Computed values

According to r2SCAN meta-GGA, the Mg-Rh-In compound MgRh2In (#63) (remark: doubtful: the cell and its end members may not have kept one structure) has an energy of mixing ΔE_mix (reference states: Rh3In and Mg3In, both in space group P63/mmc) of -426.7 meV/atom.